formula & space group & functional & result \\
\hline
monoclinic Li2NiSn(PO4)2 & P2_1/m & r²SCAN+U & sizes of spin moments (with spin-orbit coupling, Ni) 1.73 μB \\
orthorhombic Tl2VBr5 & Cmcm & r²SCAN+U+rVV10 & sizes of spin moments (with spin-orbit coupling, V) 1.86 μB \\
Rb3YbF6 & P21/c & DFT-r2SCAN & sizes of spin moments (with spin-orbit coupling, Yb) 0.89 μB; net spin moment (with spin-orbit coupling) 0.92 μB per formula unit \\
tetragonal Ni5Pd4Pt & P4/mmm & DFT-r2SCAN & sizes of spin moments (with spin-orbit coupling, Ni) 0.95 μB; sizes of spin moments (with spin-orbit coupling, Pd) 0.34 μB; sizes of spin moments (with spin-orbit coupling, Pt) 0.37 μB; net spin moment (with spin-orbit coupling) 6.01 μB per formula unit \\
SrCaMnTe3 & Cmcm & r²SCAN+rVV10 & sizes of spin moments (with spin-orbit coupling, Mn) 4.26 μB \\
tetragonal RbInNpCl6 & P4_2nm & r²SCAN+rVV10 & sizes of spin moments (with spin-orbit coupling, Np) 2.73 μB; net spin moment (with spin-orbit coupling) 2.87 μB per formula unit \\
TaCoAl & Cmcm & DFT-r2SCAN & sizes of spin moments (with spin-orbit coupling, Co) 1.13 μB \\
monoclinic MnSn(PO4)2 & P2_1/m & r²SCAN+U & sizes of spin moments (with spin-orbit coupling, Mn) 4.17 μB \\
orthorhombic FePd5Pt2 & Pbam & DFT-r2SCAN & sizes of spin moments (with spin-orbit coupling, Fe) 3.56 μB; sizes of spin moments (with spin-orbit coupling, Pd) 0.26 μB; sizes of spin moments (with spin-orbit coupling, Pt) 0.33 μB; net spin moment (with spin-orbit coupling) 5.32 μB per formula unit \\
tetragonal Li2YPuF8 & I-4 & DFT-r2SCAN & sizes of spin moments (with spin-orbit coupling, Pu) 4.32 μB; net spin moment (with spin-orbit coupling) 4.88 μB per formula unit \\
tetragonal MnHfTiO6 & P4_2nm & r²SCAN+U & sizes of spin moments (with spin-orbit coupling, Mn) 2.62 μB \\
rhombohedral Yb6NpO12 & R-3 & r²SCAN+U & sizes of spin moments (with spin-orbit coupling, Yb) 0.84 μB; sizes of spin moments (with spin-orbit coupling, Np) 0.97 μB; net spin moment (with spin-orbit coupling) 6.44 μB per formula unit \\